Computed values

amorphous Al2O3 on amorphous InGaZn4O7, Al atom (bonded to 5 O at 1.79 to 2.07 Å; 2.0 Å from the defect's centre; 1.8 Å into the amorphous Al2O3 from the interface) at an O vacancy with added 2 H (charge +4; 0.1 Å into the amorphous InGaZn4O7 from the interface) in a stack | HSE06 ΔSCF (remark: atoms' shifts narrowly missed their lab check; one small model of the interface; includes a wider rearrangement of the stack; the passivant doesn't stay bonded at the defect; the frozen core made Al's shifts 12% off in test molecules) | aluminum 2p binding energy minus its average over the interior of the amorphous Al2O3 lacking the defect: 2.02 eV
amorphous Al2O3 on an amorphous InGa3Zn2O8 substrate, Al atom (bonded to 5 O at 1.79 to 1.98 Å; 5.5 Å into the amorphous Al2O3 from the interface) in a stack | HSE06 ΔSCF (remark: atoms' shifts narrowly missed their lab check; one small model of the interface; the frozen core made Al's shifts 12% off in test molecules) | ΔBE(Al 2p) vs. the amorphous Al2O3 interior mean: -0.01 eV
wurtzite AlN (space group P63mc), As on N's site, charge 0, atom: Al with 3 N at 1.87 to 1.88 Å and 1 As at 2.23 Å, 2.2 Å from the defect | r²SCAN ΔSCF (remark: such values missed their lab check, which had only other elements) | Al 2p binding energy shift with respect to the pristine bulk: -0.51 eV | initial-state contribution to the Al 2p core-level shift relative to the perfect crystal: -0.24 eV | final-state contribution to the Al 2p core-level shift relative to the perfect crystal: -0.27 eV
corundum (Al2O3), Sb_Al, charge -2, atom: Al with 6 O at 1.88 to 2.21 Å, 2.7 Å from the defect | PBEsol ΔSCF on r²SCAN geometries (remark: such values missed their lab check, which had only other elements; less sure, as charge may have moved towards the hole) | Al 2p binding energy shift with respect to the pristine bulk: -0.97 eV
Al2O3 on (0001)-oriented Al0.25Ga0.75N, Al atom (bonded to 1 O at 1.81 Å and 3 N at 1.89 to 1.91 Å; 0.8 Å into the Al0.25Ga0.75N from the interface at the Ga face (0001) of Al0.25Ga0.75N) in a stack | HSE06 ΔSCF (remark: atoms' shifts narrowly missed their lab check; one small model of the interface; the glass has partly ordered; the frozen core made Al's shifts 12% off in test molecules) | Al 2p core-level shift with respect to the mean binding energy in the Al0.25Ga0.75N interior: 0.32 eV
amorphous Al2O3 on an amorphous InGaZnO4 substrate, Al atom (bonded to 4 O at 1.75 to 1.84 Å; 2.3 Å from the defect's centre; 0.7 Å into the amorphous Al2O3 from the interface) at an O vacancy (charge 0; 0.4 Å into the amorphous Al2O3 from the interface) in a stack | r²SCAN ΔSCF on HSE06 geometries (remark: atoms' shifts narrowly missed their lab check; one small model of the interface; includes a wider rearrangement of the stack; the frozen core made Al's shifts 12% off in test molecules) | Al 2p core-level shift (CLS) referenced to the same atom in the defect-free cell: -0.25 eV
amorphous Al2O3 on an amorphous SiO2 substrate, Al atom (bonded to 4 O at 1.70 to 1.85 Å; 4.4 Å from the defect's centre; 1.2 Å into the amorphous Al2O3 from the interface) at interstitial H (charge +1; 0.4 Å into the amorphous Al2O3 from the interface) in a stack | PBEsol ΔSCF on HSE06 geometries (remark: atoms' shifts narrowly missed their lab check; one small model of the interface; the frozen core made Al's shifts 12% off in test molecules) | Al 2p core-level shift (CLS) referenced to the same atom in the defect-free cell: 0.39 eV | initial-state term of ΔEB(Al 2p) relative to the same atom in the defect-free model: 0.40 eV | contribution of final-state screening to the aluminum 2p XPS shift compared with the same atom without the defect: -0.01 eV
zinc-blende AlAs (space group F-43m), Ge_Al, charge +1, atom: Al with 4 As at 2.45 to 2.49 Å, 4.0 Å from the defect | r²SCAN ΔSCF (remark: such values missed their lab check, which had only other elements) | Al 2p binding energy shift with respect to the pristine bulk: 0.33 eV | initial-state contribution to the Al 2p core-level shift relative to the perfect crystal: 0.33 eV | final-state contribution to the Al 2p core-level shift relative to the perfect crystal: 0.00 eV
Al2O3 on cation-terminated In0.5Ga0.5As(001), Al atom (bonded to 4 O at 1.73 to 1.96 Å; 2.2 Å from the defect's centre; 1.7 Å into the amorphous Al2O3 from the interface) at an O vacancy (charge +2; 3.3 Å into the amorphous Al2O3 from the interface) in a stack | r²SCAN ΔSCF on HSE06 geometries (remark: atoms' shifts narrowly missed their lab check; one small model of the interface; the alloy is an ordered stand-in; the frozen core made Al's shifts 12% off in test molecules) | Al 2p core-level shift (CLS) referenced to the same atom in the defect-free cell: 0.91 eV
wurtzite GaN (space group P6_3mc), F_i–Al_Ga pair, charge +1, atom: Al with 1 F at 1.79 Å and 3 N at 1.85 to 1.87 Å, part of the defect | PBEsol ΔSCF on r²SCAN geometries (remark: such values missed their lab check, which had only other elements) | Al 2p BE shift referenced to the aluminum-on-gallium defect with charge 0: 0.98 eV
Al2O3/4H-SiC(0001) stack, Al atom (bonded to 4 O at 1.78 to 1.86 Å; 5.3 Å into the amorphous Al2O3 from the interface at the C face (000-1) of 4H-SiC) in a stack | r²SCAN ΔSCF on HSE06 geometries (remark: atoms' shifts narrowly missed their lab check; one small model of the interface; the frozen core made Al's shifts 12% off in test molecules) | ΔBE(Al 2p) vs. the amorphous Al2O3 interior mean: 0.52 eV
amorphous Al2O3 between W(110) electrodes, Al atom (bonded to 5 O at 1.79 to 1.99 Å; 3.9 Å into the amorphous Al2O3 from the electrode's outer plane) in a stack | r²SCAN ΔSCF (remark: atoms' shifts narrowly missed their lab check; one small model of the interface; the stack has a lower, rebuilt form; the shift's zero is unsure by a few tenths of an eV; the frozen core made Al's shifts 12% off in test molecules) | Al 2p XPS chemical shift referenced to the average binding energy of amorphous Al2O3 sites 3 to 5.5 Å from the metal: -0.31 eV
bixbyite-In2O3(001)/a-Al2O3 heterostructure, Al atom (bonded to 4 O at 1.75 to 1.81 Å; 2.1 Å from the defect's centre; 2.0 Å into the amorphous Al2O3 from the interface) at an O vacancy (charge +2; 1.2 Å into the amorphous Al2O3 from the interface) in a stack | r²SCAN ΔSCF on HSE06 geometries (remark: atoms' shifts narrowly missed their lab check; one small model of the interface; the frozen core made Al's shifts 12% off in test molecules; not converged with the cell's size) | aluminum 2p binding energy minus its average over the interior of the amorphous Al2O3 lacking the defect: 0.90 eV
beta-Si3N4 (space group P63/m), Al on Si's site next to O on N's site, charge 0, on the N site with 3 Si at 1.73 Å, atom: Al with 3 N at 1.81 Å and 1 O at 1.89 Å, part of the defect | r²SCAN ΔSCF (remark: such values missed their lab check, which had only other elements) | Al 2p BE shift referenced to the aluminum-on-silicon defect with charge -1: 1.35 eV | initial-state Al 2p binding-energy shift with respect to the Al_Si defect with charge -1: 1.28 eV | core-hole screening contribution to the Al 2p binding-energy shift with respect to substitutional Al_Si with charge -1: 0.07 eV
InGaZnO4 (space group P2/m), Al_Ga–Al_Ga pair, Ga and Zn ordered in rows, charge 0, atom: Al with 5 O at 1.81 to 2.07 Å, part of the defect | PBEsol ΔSCF on r²SCAN geometries (remark: such values missed their lab check, which had only other elements) | Al 2p BE shift referenced to the aluminum-on-gallium defect with charge 0: 0.04 eV
Al0.25Ga0.75N grown pseudomorphically on GaN(0001), Al atom (bonded to 4 N at 1.85 to 2.13 Å; 2.0 Å from the defect's centre; 0.7 Å into the Al0.25Ga0.75N from the interface at the Ga face (0001) of GaN) at interstitial H (charge +1; 2.7 Å into the Al0.25Ga0.75N from the interface at the Ga face (0001) of GaN) in a stack | HSE06 ΔSCF (remark: atoms' shifts narrowly missed their lab check; one small model of the interface; the alloy is an ordered stand-in; the frozen core made Al's shifts 12% off in test molecules) | Al 2p core-level shift (CLS) referenced to the same atom in the defect-free cell: 0.98 eV
Al2O3 on GaN(0001), Al atom (bonded to 3 O at 1.76 to 1.80 Å and 1 N at 1.86 Å; 0.9 Å into the amorphous Al2O3 from the interface at the N face (000-1) of GaN) in a stack | r²SCAN ΔSCF on HSE06 geometries (remark: atoms' shifts narrowly missed their lab check; one small model of the interface; the glass has partly ordered; the frozen core made Al's shifts 12% off in test molecules) | ΔBE(Al 2p) vs. the amorphous Al2O3 interior mean: -0.22 eV
amorphous HfO2 on an amorphous Al2O3 substrate, Al atom (bonded to 4 O at 1.82 to 2.01 Å; 1.6 Å from the defect's centre; 1.9 Å into the amorphous Al2O3 from the interface) at an O vacancy (charge 0; 0.3 Å into the amorphous Al2O3 from the interface) in a stack | HSE06 ΔSCF (remark: atoms' shifts narrowly missed their lab check; one small model of the interface; the frozen core made Al's shifts 12% off in test molecules) | Al 2p core-level shift (CLS) referenced to the same atom in the defect-free cell: -0.71 eV
amorphous Al2O3 on amorphous In3GaZn2O8, Al atom (bonded to 5 O at 1.79 to 1.94 Å; 2.3 Å from the defect's centre; 5.5 Å into the amorphous Al2O3 from the interface) at an O vacancy (charge 0; 4.2 Å into the amorphous Al2O3 from the interface) in a stack | HSE06 ΔSCF (remark: atoms' shifts narrowly missed their lab check; one small model of the interface; the frozen core made Al's shifts 12% off in test molecules) | Al 2p core-level shift (CLS) referenced to the same atom in the defect-free cell: -0.25 eV
Al2O3/As-terminated GaAs(001), Al atom (bonded to 5 O at 1.80 to 2.06 Å; 5.9 Å into the amorphous Al2O3 from the interface) in a stack | HSE06 ΔSCF (remark: atoms' shifts narrowly missed their lab check; one small model of the interface; the frozen core made Al's shifts 12% off in test molecules) | ΔBE(Al 2p) vs. the amorphous Al2O3 interior mean: 0.63 eV
pseudomorphic In0.5Al0.5As on In0.5Ga0.5As(001), Al atom (bonded to 4 As at 2.48 Å; 6.6 Å into the In0.5Al0.5As from the interface) in a stack | r²SCAN ΔSCF on HSE06 geometries (remark: atoms' shifts narrowly missed their lab check; one small model of the interface; the alloy is an ordered stand-in; the frozen core made Al's shifts 12% off in test molecules) | Al 2p core-level shift with respect to the mean binding energy in the In0.5Al0.5As interior: 0.00 eV
baddeleyite-type HfO2, F_i–Al_Hf pair, charge -2, on the O site with 3 Hf at 2.04 to 2.14 Å, atom: Al with 5 O at 1.83 to 2.13 Å, part of the defect | HSE06 ΔSCF on r²SCAN geometries (remark: such values missed their lab check, which had only other elements) | Al 2p BE shift referenced to the aluminum-on-hafnium defect with charge -1: -0.17 eV
diamond cubic Si (space group Fd-3m), Al on Si's site next to interstitial O, charge +1, atom: Al with 1 O at 1.79 Å and 2 Si at 2.34 Å, part of the defect | PBEsol ΔSCF on r²SCAN geometries (remark: such values missed their lab check, which had only other elements; one k-point can split like atoms by about 0.3 eV; less sure, as charge may have moved towards the hole) | Al 2p BE shift referenced to the aluminum-on-silicon defect with charge -1: 2.10 eV
amorphous ZrO2 on an amorphous Al2O3 substrate, Al atom (bonded to 4 O at 1.71 to 1.78 Å; 0.2 Å into the amorphous Al2O3 from the interface) in a stack | PBEsol ΔSCF on HSE06 geometries (remark: atoms' shifts narrowly missed their lab check; one small model of the interface; the frozen core made Al's shifts 12% off in test molecules) | ΔBE(Al 2p) vs. the amorphous Al2O3 interior mean: -0.58 eV | initial-state shift ΔEB of the Al 2p level relative to its mean in the interior of the amorphous Al2O3: -0.31 eV | final-state term of ΔEB(Al 2p) relative to the mean line inside the a-Al2O3: -0.27 eV